Computed values

Compound	Space group	Functional	Mean imaginary part of the interband dielectric function from 800 to 2500 nm
GaV2Nb	P4/mmm	r2SCAN	33
Zn2Au5Cu5	C2/m	r2SCAN	31
Ir2NbMg	I4/mmm	r2SCAN	15
AlCuLa	Pnma	r2SCAN	35